Compound, Space group, Case, Theory, Adsorption energy of intact H2 (r²SCAN) [eV]
Sb3Se2, "R-3m, rhombohedral", (0001) surface plane, r2SCAN, -0.11